Calculated properties

Crystal, Space group, Functional, Magnetic moment per atom [Bohr magnetons per atom]
AgMnF3, Imma, r2SCAN+U, 0.00